First-principles data

- a-InGaZnO4 (cooling rate 270 K/ps), O atom (bonded to 1 In, 1 Ga and 1 Zn; 2.75 Å from the defect) at interstitial H (charge -1; as H on metal; nearest metals Ga at 1.5 Å, Zn at 2.5 Å, In at 2.6 Å, Zn at 2.9 Å and In at 3.3 Å): r²SCAN (remark: such values missed their lab check; a learned potential made the glass; usually not the lowest form at this charge) C_Q(¹⁷O) -5.83 MHz, EFG tensor asymmetry 0.66